α-cristobalite SiO<sub>2</sub>(101) at a hydroxyl coverage of 4.9 nm⁻² (one OH per silanol Si), reaction Ge-O-H* + TiCl4 → Ge-O-TiCl3* + HCl (next cycle's ligand exchange; following O-H* + GeCl4 → O-GeCl3* + HCl and then O-GeCl3* + H2O → O-GeCl2(OH)* + HCl and then O-GeCl2(OH)* + H2O → O-GeCl(OH)2* + HCl and then O-GeCl(OH)2* + H2O → O-Ge(OH)3* + HCl; the grafted Ge is bonded to one O of the surface), in-plane supercell area of 1.63 nm²
functional: transition-state theory on rev-vdW-DF2//r2SCAN+rVV10
remark: r2SCAN+rVV10 missed its lab check on barriers
log10 of the reaction rate per free site (s⁻¹) from the gas phase at 1 Torr and 100 °C: 2.1
log10 of the reaction rate per free site (s⁻¹) from the gas phase at 1 Torr and 200 °C: 2.0
log10 of the reaction rate per free site (s⁻¹) from the gas phase at 1 Torr and 300 °C: 1.9
log10 of the reaction rate per free site (s⁻¹) from the gas phase at 1 Torr and 400 °C: 1.9
log10 of the rate constant (s⁻¹) for reaction from the adsorbed state at 100 °C: 5.9
log10 of the rate constant (s⁻¹) for reaction from the adsorbed state at 200 °C: 7.5

Ge(111), with one Br on each top Ge atom, etch step (*Ge)3GeBr + HF(g) → (*Ge)2GeBrF + *GeH (HF breaking the Ge-Ge back bond), 1.25 nm² cell
functional: transition-state theory on RPBE//r2SCAN+rVV10
remark: r2SCAN+rVV10 missed its lab check on barriers; a higher saddle may lie on the way; other bonds change too; this method's largest rise lies between other states
log10 of the reaction rate per free site in s⁻¹ from the gas phase at 1 Torr and 25 °C: -44.6
log10 of the reaction rate per free site in s⁻¹ from the gas phase at 1 Torr and 250 °C: -24.0
log10 of the reaction rate per free site in s⁻¹ from the gas phase at 1 Torr and 600 °C: -13.0

H-covered Si(110) with one adatom bound to each topmost Si, etch step (*Si)(*SiH)2Si• + CH2F2(g) → (*Si)(*SiH)2SiF + CH2F(g) (the dangling bond taking F from CH2F2), simulation cell of 1.25 nm²
functional: transition-state theory on rev-vdW-DF2//r2SCAN+rVV10
remark: r2SCAN+rVV10 missed its lab check on barriers; semilocal DFT tends to lower or remove radicals' barriers
log10 of the reaction rate per free site in s⁻¹ from the gas phase at 1 Torr and 25 °C: -7.9
log10 of the reaction rate per free site in s⁻¹ from the gas phase at 1 Torr and 250 °C: -3.2
log10 of the reaction rate per free site in s⁻¹ from the gas phase at 1 Torr and 600 °C: -0.5
log10 of the rate constant in s⁻¹ for reaction from the adsorbed state at 25 °C: 0.3